Simulation summary

Sn2PbSi (space group P-6m2), -3% uniaxial strain along [0001], other dimensions held
functional: DFT-r2SCAN
E(ε) − E(0): 9.103 meV per atom
applied uniaxial stress (σ > 0 for tension): -3.145 GPa

In₅As₃SO₂ (space group Pmm2, #25), under uniaxial strain of +0.8% in the [100] direction
functional: DFT-r2SCAN
E(ε) − E(0): 0.409 meV per atom
applied uniaxial stress (σ > 0 for tension): 0.620 GPa

hcp Ti, (101̄0)-plane biaxial strain: -1.2%
functional: EAM (force field)
E(ε) − E(0): 3.013 meV per atom
mean in-plane stress σ∥ (positive = tensile): -2.308 GPa

In₆As₅N (space group P31m, #157), ε_biax = +1% in the (101̄0) plane, all other strains zero
functional: DFT-r2SCAN
E(ε) − E(0): 2.398 meV per atom
mean in-plane stress σ∥ (positive = tensile): 1.470 GPa

Ga₂O₃ (space group R3m, #160), (0001)-plane biaxial strain: -1.5%
functional: MACE-MPA-0 (machine-learned potential)
E(ε) − E(0): 6.715 meV per atom
mean in-plane stress σ∥ (positive = tensile): -6.955 GPa

YScInN₃ (space group P3m1, #156), (101̄0)-plane biaxial strain: -1.5%
functional: DFT-PBEsol
E(ε) − E(0): 7.188 meV per atom
mean in-plane stress σ∥ (positive = tensile): -6.054 GPa

zinc-blende CdTe (space group F4̄3m, #216), under uniaxial strain of +0.8% in the [110] direction
functional: DFT-r2SCAN
E(ε) − E(0): 0.275 meV per atom
applied uniaxial stress (σ > 0 for tension): 0.313 GPa

BeTe (space group F4̄3m, #216), under uniaxial strain of -1.5% in the [001] direction
functional: DFT-r2SCAN
E(ε) − E(0): 1.273 meV per atom
applied uniaxial stress (σ > 0 for tension): -1.175 GPa

ordered Rb₂S₀.₅Se₀.₅ (space group P4/mmm, #123), ε_biax = +1% in the (001) plane, all other strains zero
functional: PET-MAD-S 1.6+D3(BJ) (machine-learned potential)
E(ε) − E(0): 1.000 meV per atom
mean in-plane stress σ∥ (positive = tensile): 0.388 GPa

GeSi2 (space group P-3m1), -0.5% biaxial strain in the (0001) plane
functional: GFN1-xTB (tight binding)
E(ε) − E(0): 0.612 meV per atom
mean in-plane stress σ∥ (positive = tensile): -0.857 GPa

Ac₂Lu₂Te₅S (space group Cm, #8), (010)-plane biaxial strain: -0.8%
functional: DFT-r2SCAN
E(ε) − E(0): 1.348 meV per atom
mean in-plane stress σ∥ (positive = tensile): -0.823 GPa

cubic CsCaBr₃, under uniaxial strain of -0.5% in the [001] direction
functional: r²SCAN+D3(BJ)
E(ε) − E(0): 0.170 meV per atom
applied uniaxial stress (σ > 0 for tension): -0.258 GPa

YAl₃O₆ (space group R3, #146), under uniaxial strain of +1.5% in the [0001] direction
functional: DFT-r2SCAN
E(ε) − E(0): 1.997 meV per atom
applied uniaxial stress (σ > 0 for tension): 4.424 GPa

CaWO4 (space group P2/c), -0.8% biaxial strain in the (100) plane
functional: DFT-r2SCAN
E(ε) − E(0): 0.928 meV per atom
mean in-plane stress σ∥ (positive = tensile): -1.493 GPa

ordered WS₀.₇₅Se₁.₂₅ (space group P3m1, #156), (0001)-plane biaxial strain: +1.2%
functional: PET-OMAD-S+D3(BJ) (machine-learned potential)
E(ε) − E(0): 4.515 meV per atom
mean in-plane stress σ∥ (positive = tensile): 3.291 GPa

Hg₂ZnSeTe₂ (space group Imm2, #44), ε = -3.6% along [100], all other strain components zero
functional: CAM-B3LYP
E(ε) − E(0): 10.80 meV per atom
applied uniaxial stress (σ > 0 for tension): -3.156 GPa